First-principles data

| formula | system | theory | remark | ΔEFS of an interstitial solute, bulk CoSi2 site to CoSi2 fracture surface (negative if bound) [eV] |
|---|---|---|---|---|
| interstitial B atom at the commensurate interface between the Si-terminated (111) surfaces of CoSi2 and 3C-SiC | Γ = 1/1.10 atoms/nm², 9:13 interface supercell, twisted by 13.9°, SiC lattice strained 1.5% and 1.5% | r²SCAN | not checked against measurements; an idealized interface, with no sites tried inside the SiC | -2.10 |
| interstitial H at the coincidence interface of Si-terminated CoSi2(111) with β-Si3N4(0001) | Γ = 1/0.49 atoms/nm², 4:1 interface supercell, twisted by 0°, Si3N4 lattice strained -1.2% and -1.2% | r²SCAN | not checked against measurements; an idealized interface, with no sites tried inside the Si3N4; may not be fully relaxed; the fracture surfaces are metastable | -1.46 |